DFT results

* Na2AmCl6 (P4_2/mnm): r2SCAN+rVV10 average atomic basin volume of sodium from Bader analysis 9.1 Å3, average atomic basin volume of americium from Bader analysis 17.9 Å3, average atomic basin volume of chlorine from Bader analysis 34.8 Å3
* SrRhSi2 (R-3m): r2SCAN average atomic basin volume of strontium from Bader analysis 19.3 Å3, average atomic basin volume of rhodium from Bader analysis 23.1 Å3, average atomic basin volume of silicon from Bader analysis 19.0 Å3
* Hg(CF3SO3)2·2H2O (P-1): r2SCAN+rVV10 average atomic basin volume of mercury from Bader analysis 18.9 Å3, average atomic basin volume of hydrogen from Bader analysis 1.6 Å3, average atomic basin volume of carbon from Bader analysis 3.2 Å3, average atomic basin volume of sulfur from Bader analysis 4.9 Å3, average atomic basin volume of oxygen from Bader analysis 16.6 Å3, average atomic basin volume of fluorine from Bader analysis 14.8 Å3
* RbCuTiTe2Se (P21/m): r2SCAN+rVV10 average atomic basin volume of rubidium from Bader analysis 27.6 Å3, average atomic basin volume of copper from Bader analysis 14.5 Å3, average atomic basin volume of titanium from Bader analysis 10.6 Å3, average atomic basin volume of tellurium from Bader analysis 39.6 Å3, average atomic basin volume of selenium from Bader analysis 30.3 Å3
* PbAc2Si2S8 (Cc): r2SCAN+rVV10 average atomic basin volume of lead from Bader analysis 25.8 Å3, average atomic basin volume of actinium from Bader analysis 24.6 Å3, average atomic basin volume of silicon from Bader analysis 5.5 Å3, average atomic basin volume of sulfur from Bader analysis 31.3 Å3
* ZrAu3Zn2 (P-3m1): r2SCAN average atomic basin volume of zirconium from Bader analysis 13.3 Å3, average atomic basin volume of gold from Bader analysis 21.7 Å3, average atomic basin volume of zinc from Bader analysis 12.4 Å3
* C12H9ClN2S (P-1): r2SCAN+rVV10 average atomic basin volume of carbon from Bader analysis 9.9 Å3, average atomic basin volume of hydrogen from Bader analysis 6.7 Å3, average atomic basin volume of nitrogen from Bader analysis 13.1 Å3, average atomic basin volume of sulfur from Bader analysis 26.4 Å3, average atomic basin volume of chlorine from Bader analysis 32.9 Å3
* NiAlGe (P4/nmm): r2SCAN average atomic basin volume of nickel from Bader analysis 14.8 Å3, average atomic basin volume of aluminum from Bader analysis 7.0 Å3, average atomic basin volume of germanium from Bader analysis 21.1 Å3